HSE gives the (010) facet of BaCuSbSe3 (P21/m, monoclinic) (6.2 Å film) a calculated smallest direct gap of 1.423 eV.
rev-vdW-DF2 gives Tl2O (R-3m, rhombohedral) a calculated smallest direct gap of 0.531 eV.
HSE gives the (110) facet of InGeI3 (Cmcm, orthorhombic) (16.5 Å film) (remark: doubtful: the cells may differ in a second way, such as a distortion that only some of them made, so their differences needn't come from the stated change) a calculated smallest direct gap of 2.484 eV.
HSEsol gives KTlCdSnTe4 (I222, orthorhombic) a calculated smallest direct gap of 1.850 eV.